Computed values

K$_{2}$V$_{2}$Br$_{5}$Cl (space group Amm2, orthorhombic) was studied in HSE06 (remark: not the ground state), where its cell volume per atom equals 30.4 A^3/atom.